Computed values

ilmenite-type ZnSiO3, Na_Zn center, site fraction 1/8; r2SCAN meta-GGA; total spin magnetic moment of the cell: 1 μ_B; maximum atom-resolved spin moment: 0.063 μ_B
RbAuSe [No. 63], Pb_Au center, site fraction 1/8; r2SCAN meta-GGA; total spin magnetic moment of the cell: 1 μ_B; maximum atom-resolved spin moment: 0.228 μ_B
ordered Mg0.5Cd0.5S [No. 115], Au_Mg center, site fraction 1/8; vdW-DF2; total spin magnetic moment of the cell: 0.994 μ_B; maximum atom-resolved spin moment: 0.290 μ_B
scheelite HfGeO4, Cr_Ge center, site fraction 1/4; DFT (PBEsol); total spin magnetic moment of the cell: 2 μ_B; maximum atom-resolved spin moment: 1.564 μ_B
RuAl2 [I4/mmm], V substituting for Al, 1 in 18; DFT (PBEsol) (remark: doubtful: the moment doesn't fit the electron count, so bands are partly filled on this k-mesh); total spin magnetic moment of the cell: 2.296 μ_B; maximum atom-resolved spin moment: 1.341 μ_B
B-V2O5 [C2/c], Ir substituting for V, 1 in 8; mBEEF; total spin magnetic moment of the cell: 2 μ_B; maximum atom-resolved spin moment: 0.909 μ_B
Sr2FeO3F [No. 107], Mg_Fe center, site fraction 1/4; r2SCAN+rVV10; total spin magnetic moment of the cell: 4 μ_B; maximum atom-resolved spin moment: 3.751 μ_B
zinc-blende HgSe [F-43m], Co substituting for Hg, 3.7% Co; r2SCAN+rVV10 (remark: doubtful: the moment doesn't fit the electron count, so bands are partly filled on this k-mesh); total spin magnetic moment of the cell: 2.75 μ_B; maximum atom-resolved spin moment: 2.386 μ_B
Sr3Ga3N5 [No. 2], neutral V_N center (site 2 of 5), simulation box of 44 atoms; r2SCAN meta-GGA; total spin magnetic moment of the cell: 1 μ_B; maximum atom-resolved spin moment: 0.084 μ_B
scheelite LaNbO4, Hf_Nb center, site fraction 1/8; r2SCAN meta-GGA; total spin magnetic moment of the cell: 1 μ_B; maximum atom-resolved spin moment: 0.119 μ_B
Li3H3N2 [Pm], neutral N vacancy (4-fold site), 32-atom cell; TASK; total spin magnetic moment of the cell: 1 μ_B; maximum atom-resolved spin moment: 0.076 μ_B
β-Mn3Al9Si, Pb_Al center (13-fold site), site fraction 1/18; vdW-DF2 (remark: doubtful: the moment doesn't fit the electron count, so bands are partly filled on this k-mesh); total spin magnetic moment of the cell: 6.539 μ_B; maximum atom-resolved spin moment: 1.369 μ_B
Sn6SiO8 [No. 216], Bi_Sn center, doped with 8.33% bismuth; DFT (PBEsol) (remark: doubtful: the moment doesn't fit the electron count, so bands are partly filled on this k-mesh); total spin magnetic moment of the cell: 0.556 μ_B; maximum atom-resolved spin moment: 0.054 μ_B
NaIn2BiI6 [No. 146], neutral V_In center (site 1 of 2), simulation box of 30 atoms; r2SCAN meta-GGA; total spin magnetic moment of the cell: 1 μ_B; maximum atom-resolved spin moment: 0.345 μ_B
In2SiO5 [No. 2], neutral V_Si center (site 1 of 2), simulation box of 32 atoms; r2SCAN+D3(BJ)-ATM; total spin magnetic moment of the cell: 4 μ_B; maximum atom-resolved spin moment: 0.954 μ_B
MnAl3 [I4/mmm], Ga substituting for Al (site 1 of 2), 1 in 27; DFT (PBEsol); total spin magnetic moment of the cell: 15.68 μ_B; maximum atom-resolved spin moment: 1.855 μ_B